Computed values

Formula	Symmetry	System	Functional	Remark	Result
Pd3PtNi8	#12	-	DFT (r2SCAN)	-	density of states within about 0.4 eV of the Fermi level 1.089 states/eV per atom; spin polarisation near the Fermi level -72.29 %; largest spin moment on one atom 0.936 μB
manganese tetraboride (MnB4)	#71	no spin	DFT (LDA)	-	density of states within about 0.4 eV of the Fermi level 0.308 states/eV per atom
HfZrNbN3	#11	-	DFT (LDA)	-	density of states within about 0.4 eV of the Fermi level 0.340 states/eV per atom
SnSeS	#164	on the lattice of MoSeS	PBE+D3(BJ)	-	density of states within about 0.4 eV of the Fermi level 0.493 states/eV per atom
bilayer strontium ruthenate (Sr3Ru2O7)	#139	-	LAK	-	density of states within about 0.4 eV of the Fermi level 0.223 states/eV per atom; spin polarisation near the Fermi level -84.74 %; largest spin moment on one atom 1.452 μB
WMo2ReS8	P3m1	+3.6% biaxial strain in the (0001) plane, other dimensions held	PBE+D3(BJ)	-	density of states within about 0.4 eV of the Fermi level 0.245 states/eV per atom; spin polarisation near the Fermi level 14.93 %; largest spin moment on one atom 0.347 μB; energy relative to the unstrained cell 26.76 meV/atom; mean in-plane stress, positive in tension 7.019 GPa
SnZnSe2	I4/mcm	-	DFT (LDA)	-	density of states within about 0.4 eV of the Fermi level 0.414 states/eV per atom
Sc5Al2P7	#12	+2% biaxial strain in the (010) plane, other dimensions held	DFT-PBEsol	-	density of states within about 0.4 eV of the Fermi level 0.173 states/eV per atom; energy relative to the unstrained cell 10.59 meV/atom; mean in-plane stress, positive in tension 4.670 GPa
InAuSb2	#156	-	TPSS	-	density of states within about 0.4 eV of the Fermi level 0.500 states/eV per atom
W2MoReSe8	#6	-	optB88-vdW	-	density of states within about 0.4 eV of the Fermi level 0.316 states/eV per atom
RbRu2O6	#227	-	DFT-PBEsol	-	density of states within about 0.4 eV of the Fermi level 0.730 states/eV per atom
Ti5V3Si8	Cmmm	+1% uniaxial strain along [001]	DFT (r2SCAN)	-	density of states within about 0.4 eV of the Fermi level 0.632 states/eV per atom
LiCo2	#194	no spin	DFT (LDA)	doubtful	density of states within about 0.4 eV of the Fermi level 1.572 states/eV per atom
ScBa2Cu3O7	#47	-	DFT-PBE	doubtful	density of states within about 0.4 eV of the Fermi level 0.288 states/eV per atom
Co4NiSi10	#87	-2.25% biaxial strain in the (001) plane, other dimensions held	DFT-PBEsol	-	density of states within about 0.4 eV of the Fermi level 0.264 states/eV per atom; mean in-plane stress, positive in tension -10.49 GPa
Nb5N6	#193	-	DFT-PBEsol	-	density of states within about 0.4 eV of the Fermi level 0.314 states/eV per atom